Computed values

cyclo-C(CH₃)CH₂CH₂CH₂CH/Al₃Sc(111) (Al/Sc termination) by optB88-vdW//rev-vdW-DF2 (remark: the same calculation in rev-vdW-DF2 missed its lab check) → adsorption energy E_ads (negative = bound) -0.73 eV, E_f (vs. CH₄(g), H₂(g)) 4.51 eV
bare Co(0001) substrate, ordered monolayer of the thiol C8H18S (R-SH → RS* + ½ H2, R = octyl), coverage 5.44 molecules nm⁻², 2 per surface cell by BEEF-vdW on rev-vdW-DF2 geometries (remark: not checked against measurements) → ΔE_rxn per molecule (vs uncoated surface + gas, negative if favourable) -1.68 eV, work function of the bare surface 5.14 eV
dissociative electron capture by gaseous CF₃SH to form the CF₃⁻ anion and neutral SH, parent molecule: trifluoromethanethiol by r²SCAN-D4//ωB97X-D3(BJ) (remark: not checked against measurements) → thermochemical onset at 0 K 1.58 eV
coincidence interface of Al-terminated θ-CuAl2(001) with TiN(001), 1:4 lattice match, 0° rotation, strains of 0.3% and 0.3% in TiN by RPBE (remark: not checked against measurements; an idealized interface) → W_cl inside CuAl₂ (interfacial CuAl₂ layer stays attached) 2.00 J m-2
monoclinic ZrO2 in P21/c, interstitial Fe, in the growth that favours it most, with chemical potentials relative to the elements of 0 eV for Fe by r²SCAN with HSE06 band edges (remark: a lower state may be missing; not checked against measurements) → defect formation energy ΔH_D,q (q = +3, E_F = E_V) -5.93 eV, defect formation energy ΔH_D,q (q = +2, E_F = E_V) -3.76 eV, defect formation energy ΔH_D,q (q = +1, E_F = E_V) -0.46 eV, defect formation energy ΔH_D,q (q = 0, E_F = E_V) 3.63 eV, defect formation energy ΔH_D,q (q = -1, E_F = E_V) 8.05 eV, defect formation energy ΔH_D,q (q = -2, E_F = E_V) 13.22 eV
splitting of chemisorbed CH₂NH₂ into adsorbed CHNH₂ and a hydrogen adatom on Si-terminated MoSi₂(112) with the tetragonal structure by harmonic transition-state theory on optB88-vdW//rev-vdW-DF2 (remark: the same calculation in rev-vdW-DF2 missed its lab check on barriers; the surface itself rearranges) → log10 k_b (s⁻¹ per site, unit coverages) at 300 °C 2.0
the gas-phase dissociation TaO → Ta + O by ωB97M-V//ωB97X-D3(BJ) (remark: not checked against measurements; includes a large, rough spin-orbit shift; an atom's spin-orbit lowering may be too small) → bond cleavage energy at 0 K 7.68 eV
monoclinic HfO₂ (P21/c) with uncompensated O vacancies on 3.12% of O sites, Hf₃₂O₆₂ supercell in its lowest-energy orientation, clamped to the -2% biaxially strained (001) plane of the polar phase by DFT-LDA (remark: not checked against measurements) → computed E_g (counting any defect levels) 0.83 eV
SiFI₃/CoSi(100) with mixed Co/Si termination by r²SCAN+rVV10//rev-vdW-DF2 (remark: the same calculation in rev-vdW-DF2 missed its lab check on binding energies; the slab's lower magnetic state isn't used) → ΔG_ads (harmonic approximation, 200 °C, 10 Pa) -1.65 eV, ΔG_ads (harmonic approximation, 300 °C, 10 Pa) -1.38 eV, ΔG_ads (harmonic approximation, 400 °C, 10 Pa) -1.11 eV
amorphous HfO₂ with 6.7 OH/nm², reaction Ru(tmm)(CO)3 → Ru(tmm)(CO)2* + CO (Ru(tmm)(CO)3 = tricarbonyl(trimethylenemethane)ruthenium) at a full inhibitor layer of bis(dimethylamino)dimethylsilane (bound by SiMe2(NMe2)2 + H* → SiC4H12N* + C2H7N; 1.7 per nm²), 1.19 nm² supercell, gas pressure 10 Pa by transition-state theory on rev-vdW-DF2//r²SCAN+rVV10 (remark: not checked against measurements; one patch of a glass that a learned potential made; with estimated vibrations) → Arrhenius activation energy referenced to the adsorbed state at 250 °C 2.09 eV, log10[k(250 °C)/s⁻¹] for the adsorbed precursor state reacting -7.0, base-10 logarithm of the reverse rate coefficient in s⁻¹ at 250 °C 12.0, log10 γ (γ = reaction probability per collision) at 250 °C -21.9
Ge–Si bond cleavage in GeH₂(SiH₃)-SiH₃ (a cluster model of SiGe) by NH₂O⁻ in aqueous solution, direct reaction in 1 M etchant without forming an adduct, 3 extra explicit solvent waters by r²SCAN-D4/SMD//B3LYP-D4 (remark: this method missed its lab check) → reactant-complex free energy at 25 °C, referenced to the free reactants 29.7 kJ/mol, intermediate free energy referenced to the free reactants (bond broken, entering group bonded to the centre, 25 °C) 114.0 kJ/mol, Gibbs free energy ΔG at 25 °C of the second transition state, in which the Ge–O bond forms and hydrogen is transferred, referenced to infinitely separated reactants 123.4 kJ/mol, free energy of the product complex with respect to the isolated reactants at 25 °C 32.3 kJ/mol
gas-phase ion-pair formation e⁻ + Hdmap → CH2NMe2⁺ + CH3CHOH⁻ + e⁻, parent molecule: 1-dimethylamino-2-propanol by CCSD(T)//ωB97X-D3(BJ) (remark: not checked against measurements) → thermochemical onset at 0 K 9.14 eV
sodium interstitial in amorphous Ta₄N₅, seeded in the largest open-volume sites and relaxed, site-averaged by r2SCAN meta-GGA (remark: not checked against measurements; a learned potential made the glass; the glass settled further at some sites) → solution energy with respect to elemental bulk Na 0.05 eV
amorphous InGaZnO4 with 6.9 OH per nm², S atom (bonded to H and C, and to Ga of the surface; donating an H bond to O) of intact adsorbed EtSH, coverage 0.86 per nm² by HSE06 ΔSCF on r²SCAN+rVV10 geometries (remark: not checked against measurements; one small patch, and a learned potential made the glass; the surface is metastable, as it has a lower form) → S 2p3/2 BE shift from S bonded to H and C in ethyl mercaptan vapor -0.62 eV
the gas-phase reaction TiCl(OiPr)3 → Ti(OiPr)3 + Cl by a collision-limit estimate on r²SCAN-D4//PBE0-D3(BJ) (remark: not checked against measurements) → upper-bound log10 k(p→∞) at 200 °C, with k in s⁻¹ -31.6, upper-bound log10 k(p→∞) at 300 °C, with k in s⁻¹ -22.9, upper-bound log10 k(p→∞) at 400 °C, with k in s⁻¹ -16.8
clean tungsten (110) surface, reaction Hf(MeCp)2Me(OMe) → C14H19HfO* + H* (by C-H scission; Hf(MeCp)2Me(OMe) = methoxo(methyl)bis(methylcyclopentadienyl)hafnium), surface cell area 1.13 nm² by r²SCAN+rVV10 (remark: this method missed its lab check on barriers; crowded by its periodic images) → apparent barrier (transition state vs. separated reactants) -2.94 eV
the product complex of the gas-phase protolysis Ti(N(CH3)2)4 + N2H4 → Ti(N(CH3)2)3(NH2NH) + HN(CH3)2, singlet by r²SCAN-D4//ωB97X-D3(BJ) (remark: not checked against measurements) → enthalpy relative to the separated reactants at 298 K -42.0 kJ/mol
polar orthorhombic (Pca21) ZrO2 with Y on 6.25% of the cation sites and compensating vacancies on 1.56% of the O sites, (001) film at -3% biaxial strain, one quasi-random Zr30Y2O63 cell by r2SCAN meta-GGA (remark: not checked against measurements) → cell length a 5.137 Å, lattice parameter b 4.935 Å, lattice parameter c 5.231 Å
diamond cubic Si in Fd-3m, Bi on Si's site, net spin 0 μB at charge +1 and 1 μB at charge 0 by HSE06 hybrid DFT (remark: depends on the cell's size; such energies were too low in their lab check) → vertical emission energy for radiative capture of a hole by the defect in charge state 0 1.10 eV, vertical excitation energy from the VBM to the defect level, initial charge state +1 1.12 eV
gaseous PbBr2, name: lead dibromide by B2GP-PLYP-D3(BJ)//ωB97X-D3(BJ) (remark: not checked against measurements) → first vertical ionization energy 9.71 eV, adiabatic ionization energy (AIE) 9.31 eV, vertical electron affinity (VEA) 1.56 eV, EA (adiabatic) 1.82 eV, vertical detachment energy of the anion 1.94 eV
amorphous Ga-Zn mixed oxide with a molar Ga-to-Zn ratio of 2:1, O atom (bonded to 1 Ga and 2 Zn; 3.17 Å from the defect) at an O vacancy holding one H (charge -1; as H on metal; the missing O was bonded to 3 Ga; nearest metals Ga at 1.9 Å, Ga at 1.9 Å, Ga at 2.3 Å, Zn at 3.2 Å and Ga at 3.3 Å) by HSE06 on r²SCAN geometries (remark: such values missed their lab check; a learned potential made the glass; metals trap two of the electrons, and in HSE06 such forms are almost never as stable as charge +1) → ¹⁷O NMR quadrupolar coupling parameter C_Q -4.17 MHz
initially bare GaN(10-10), after replacing 4.1 N per nm² by 3 Cl each, 0.99 nm² cell by r²SCAN+rVV10 (remark: a rebuilt layer, which a real surface needn't reach) → number of broken back bonds per cell 2
rearranged OH-bearing amorphous SiO₂ surface at an adsorbed HCl coverage of 4.1 nm⁻², 1.45 nm² supercell by r²SCAN+rVV10 (remark: a rebuilt layer, which a real surface needn't reach; one patch of a glass that a learned potential made) → mean net atomic charge (Bader) of added H with 1 O neighbours 0.65 e, mean length of the H-O bonds formed by added H with O coordination number 1 0.995 Å
gas-phase reaction Ca(guan)2 → Ca(guan) + guan, guan: N,N'-diisopropyl-2-dimethylamidoguanidinato by ωB97M-V//PBE0-D3(BJ) (remark: not checked against measurements) → bond dissociation enthalpy (BDE) at 298 K 431.4 kJ/mol, reaction Gibbs free energy at 298 K and 1 bar 366 kJ/mol, reaction Gibbs free energy at 500 K and 1 bar 319 kJ/mol, reaction Gibbs free energy at 700 K and 1 bar 272 kJ/mol
amorphous Al₂O₃ with 7.2 OH/nm², reaction [C4H7O2]* + Mo(CO)6 → [C4H7O2]Mo(CO)5* + CO at a full inhibitor layer of butanoic acid (bound by nPrCOOH + OH* → C4H7O2* + H2O; 4.5 per nm²), surface cell area 1.11 nm² by r²SCAN+rVV10 (remark: one patch of a glass that a learned potential made; the slab has a lower form) → reacting Mo-O distance at the transition state 2.76 Å, reacting Mo-C distance at the transition state 2.98 Å
wurtzite ZnO in P63mc, interstitial N, charge +3 by r2SCAN meta-GGA (remark: metastable, as the same atoms form a lower defect) → O Bader charge averaged over 2 atoms located 1.3 Å from the center of the defect -0.70 e, Bader charge of one O atom 2.5 Å from the defect center -1.24 e, Zn Bader charge averaged over 3 atoms located 2.6 Å from the center of the defect 1.26 e, Bader charge of one O atom 2.6 Å from the defect center -1.24 e, Bader charge of one Zn atom 2.7 Å from the defect center 1.31 e, Zn Bader charge averaged over 2 atoms located 2.8 Å from the center of the defect 1.26 e
gas-phase abstraction Si(CH3)3(N(CH3)2) + OH → Si(CH2)(CH3)2(N(CH3)2) + H2O by ωB97M-V//ωB97X-D3(BJ) → enthalpy of reaction at 298 K -66.0 kJ/mol, free enthalpy of reaction Δ_rG at 100 °C and 1 bar -70.6 kJ/mol, free enthalpy of reaction Δ_rG at 200 °C and 1 bar -71.7 kJ/mol, free enthalpy of reaction Δ_rG at 300 °C and 1 bar -72.9 kJ/mol, free enthalpy of reaction Δ_rG at 400 °C and 1 bar -74.0 kJ/mol
surface reaction CH₂CHCHCH_ads → CH₂CHCHC_ads + H_ads on single-crystal Ru(101̄1) by harmonic transition-state theory on RPBE//rev-vdW-DF2 → log10 of the forward rate coefficient in s⁻¹ at 200 °C 11.4, log10 of the forward rate coefficient in s⁻¹ at 300 °C 11.7, log10 of the forward rate coefficient in s⁻¹ at 400 °C 11.9, log10 k_b (s⁻¹ per site, unit coverages) at 300 °C 5.6
the gas-phase reaction Al(CH3CH(CH3)O)(CH3)2 + Si(OH)(OSiH3)3 → Al(CH3)2(OH) + Si(OSiH3)3(OCH(CH3)2), second reactant: a molecular model of a lone silanol; surface modeled: silica by r²SCAN-D4//ωB97X-D3(BJ) (remark: not checked against measurements) → enthalpy of reaction at 298 K -7.3 kJ/mol
dissociative attachment process e + GeH₃(NCO) → H + GeH₂(NCO)⁻ in the gas phase by PBE0-D3(BJ)//ωB97X-D3(BJ) (remark: not checked against measurements) → thermochemical onset at 0 K 1.06 eV
molybdenum monophosphide (MoP) in No. 187, Ru diffusion by exchange with a vacancy, substitutional on the P site, paired with a P vacancy, chemical potentials limited by the elemental phases or spontaneous vacancy formation, competing compounds neglected by PBEsol on r²SCAN geometries (remark: the same calculation in r2SCAN missed its lab check; an upper bound; a lower path may be missing; diffusion in real samples may be far faster) → activation energy of diffusion with equilibrium vacancies, Mo-rich 2.72 eV, activation energy of diffusion with equilibrium vacancies, P-rich 4.25 eV
the gas-phase abstraction Si2H6 + H → SiH3SiH2 + H2 by PBE0-D3(BJ)//ωB97X-D3(BJ) (remark: the same calculation in ωB97M-V missed its lab check on activation energies) → enthalpy of activation at 298 K (doublet pathway, from separated reactants) -1.2 kJ/mol